Calculated properties

Cs<sub>2</sub>MoOBr<sub>5</sub> in I4mm | r2SCAN+rVV10 (remark: doubtful: it includes the strain energy of another functional's geometry) | formation energy -1.7 eV per atom
Al8P3Sb5 in P3m1 | BEEF-vdW | formation energy -0.2 eV per atom
HfSnPtSe6 in P3m1 | HSE06+D3(BJ) (remark: doubtful: it includes the strain energy of another functional's geometry) | formation energy -0.8 eV per atom
ordered LaPd<sub>2</sub>Sn<sub>1.5</sub>Si<sub>0.5</sub> in P-4m2 | r2SCAN meta-GGA | formation energy -0.8 eV per atom